We ran GGA-PBE on NbTiSiGe in Pmmm (on the lattice of ZrTiSiGe) and found that its density of electronic states g(E) within roughly 0.2 eV on either side of the Fermi level is 0.676 states/eV per atom. When Co<sub>4</sub>HfZrSi<sub>4</sub> in C2/m (under uniaxial strain of +3% in the [100] direction, other dimensions fixed) is calculated with GGA-PBE, the density of electronic states g(E) within roughly 0.2 eV on either side of the Fermi level is 0.512 states/eV per atom, the strain energy per atom is 11.96 meV/atom and the uniaxial tensile stress (negative in compression) is 9.211 GPa. We ran LDA on CoFe<sub>3</sub> in P4/mmm and found that its density of electronic states g(E) within roughly 0.2 eV on either side of the Fermi level is 0.656 states/eV per atom, its average Fermi velocity is 3.048 10⁵ m/s, its spin polarisation near the Fermi level is -3.07 % and its maximum local spin moment is 2.537 Bohr magnetons. When SbB<sub>3</sub>N<sub>4</sub> in P-6m2 is calculated with vdW-DF, the density of electronic states g(E) within roughly 0.2 eV on either side of the Fermi level is 0.286 states/eV per atom.